According to HSE, O₉Sc₂Ti₃ (R-3c, no. 167) has a net magnetic moment of 0.00 μB/atom.
At the r²SCAN level, Co₂NOsTa₃ (Fd-3m, no. 227) shows a net magnetic moment of 0.00 μB/atom.
According to r²SCAN, Rb7InBr4F4 (R3m) has a net magnetic moment of 0.00 μB/atom.
At the r²SCAN level, BaFMgO₄P (P2₁/c, no. 14) shows a net magnetic moment of 0.00 μB/atom.